{"formula": "tetragonal CuPd2Mg", "sg": "No. 139", "xc": "r²SCAN", "E_form [eV atom⁻¹]": -0.5}
{"formula": "trigonal AlPrSi2", "sg": "No. 164", "xc": "r²SCAN", "E_form [eV atom⁻¹]": -0.5}
{"formula": "monoclinic PtPd4Zr2", "sg": "No. 12", "xc": "r²SCAN", "Zr-site Vzz [×10²¹ V/m²]": 2.83, "EFG asymmetry parameter η at the Zr site": 0.54, "Zr NQCC (absolute value) [MHz]": 12.0, "highest NQR transition frequency for Zr [MHz]": 3.43}
{"formula": "monoclinic NbScPb2O6", "sg": "No. 14", "xc": "r²SCAN", "V/N [Å³/atom]": 13}
{"formula": "tetragonal Sn3PtSr", "sg": "No. 107", "xc": "r²SCAN", "bare conduction-electron plasma energy Ep [eV]": 4.24, "minimum unscreened ħω_p over polarizations [eV]": 3.83, "lowest bulk plasmon energy [eV]": 12.36, "solar absorptivity of the opaque material [%]": 41, "luminous transmittance of a 10 nm thick film [%]": 21, "hyperbolic bandwidth [eV]": 0.00}
{"formula": "C2H6TeSBr4", "sg": "P-1", "xc": "HSE", "calculated band gap [eV]": 2.6}
{"formula": "Am6TeO12", "sg": "R-3", "xc": "r²SCAN", "total magnetic moment per atom [Bohr magnetons per atom]": 1.9}
{"formula": "rhombohedral SrBaBr4", "sg": "No. 166", "xc": "r2SCAN+rVV10", "E_above_hull [meV atom⁻¹]": 30, "cohesive energy [eV atom⁻¹]": 4.15, "D_calc [g/cm3]": 4.27}
{"formula": "orthorhombic Pt3Pd2W", "sg": "No. 65", "xc": "r²SCAN", "mean atoms-in-molecules (AIM) basin volume for W [Å3]": 12.8, "mean atoms-in-molecules (AIM) basin volume for Pd [Å3]": 14.2, "mean atoms-in-molecules (AIM) basin volume for Pt [Å3]": 16.4}
{"formula": "tetragonal RhCdAgF6", "sg": "No. 102", "xc": "r²SCAN", "shortest Rh–F bond length [Å]": 1.99, "shortest Cd–F bond length [Å]": 2.23, "shortest Ag–F bond length [Å]": 2.33}
{"formula": "tetragonal Au4RuY5", "sg": "No. 123", "xc": "r²SCAN", "V/N [Å³/atom]": 22}
{"formula": "hexagonal Fe3SrSi2", "sg": "No. 194", "xc": "r²SCAN", "product of resistivity and electron mean free path along the least favourable axis [×10⁻¹⁶ Ω m²]": 129, "degree of spin polarization of the current [%]": 41}
{"formula": "tetragonal Pt3VY2Ge4", "sg": "No. 115", "xc": "r²SCAN", "C11 [GPa]": 180, "C12 [GPa]": 99.8, "C13 [GPa]": 122, "C33 [GPa]": 184, "C44 [GPa]": 52.0, "C66 [GPa]": 52.5}
{"formula": "orthorhombic VMnMgO4", "sg": "No. 20", "xc": "r2SCAN+U shifted to the HSE06 gap", "calculated offset of the absorption onset above the band gap [eV]": 0.01, "absorption threshold for vertical transitions at α = 10 μm⁻¹ [eV]": 3.19, "589 nm absorption coefficient due to k-conserving transitions [per μm]": 0.00, "theoretical maximum power conversion efficiency of a 0.5 μm thick solar cell from direct absorption [%]": 9.0}
{"formula": "monoclinic TiRbPo2", "sg": "No. 15", "xc": "r2SCAN+rVV10", "E_above_hull [meV atom⁻¹]": 0.0, "cohesive energy [eV atom⁻¹]": 3.44, "D_calc [g/cm3]": 5.71, "ΔEf with SOC [eV atom⁻¹]": -0.691}
{"formula": "hexagonal AgEuSb", "sg": "No. 194", "xc": "r2SCAN+rVV10", "Eu 5d PDOS at EF (states/eV/Eu atom)": 0.12, "Eu 4f PDOS at EF (states/eV/Eu atom)": 0.26, "Ag 4d PDOS at EF (states/eV/Ag atom)": 0.012, "Sb 5s PDOS at EF (states/eV/Sb atom)": 0.005, "Sb 5p PDOS at EF (states/eV/Sb atom)": 0.053}